DFT results

r²SCAN with half a core hole predicts that an O atom (neighbours Ga at 1.90 Å (which has 4 O), Ga at 1.92 Å (4 O), Zn at 1.98 Å (4 O), In at 2.39 Å (6 O)) in a-InGaZnO4 model prepared by cooling at 3 K/ps (quenched sample no. 8, free of defects, convolved with a 1 eV broadening function, energies calibrated on the observed peak of ZnO) (remark: not checked against measurements; a learned potential made the glass) has a peak cross-section of the O K-edge absorption (1st of 3 peaks) of 1.17 Mb, a peak cross-section of the O K-edge absorption (2nd of 3 peaks) of 1.23 Mb and a peak cross-section of the O K-edge absorption (3rd of 3 peaks) of 1.31 Mb.
r²SCAN with a full core hole predicts that an O atom (neighbours Ga at 1.81 Å (which has 4 O), Ga at 1.85 Å (4 O), Zn at 1.99 Å (4 O)) in amorphous Ga-Zn oxide (Ga:Zn = 5:1) (defect-free, quenched sample 2, 1 eV broadening, energy scale calibrated to ZnO's measured peak) (remark: not checked against measurements; a learned potential made the glass) has a peak cross-section of the O K-edge absorption (1st of 4 peaks) of 1.08 Mb, a peak cross-section of the O K-edge absorption (2nd of 4 peaks) of 1.00 Mb, a peak cross-section of the O K-edge absorption (3rd of 4 peaks) of 0.75 Mb and a peak cross-section of the O K-edge absorption (4th of 4 peaks) of 0.49 Mb.
r²SCAN with half a core hole predicts that an O atom (neighbours Ga at 1.79 Å (which has 4 O), Zn at 1.92 Å (4 O), Zn at 1.93 Å (4 O)) in amorphous gallium-zinc oxide (1:5 Ga:Zn) (quenched sample no. 2, free of defects, convolved with a 1 eV broadening function, energies calibrated on the observed peak of ZnO) (remark: not checked against measurements; a learned potential made the glass) has a peak cross-section of the O K-edge absorption (1st of 2 peaks) of 1.30 Mb and a peak cross-section of the O K-edge absorption (2nd of 2 peaks) of 0.53 Mb.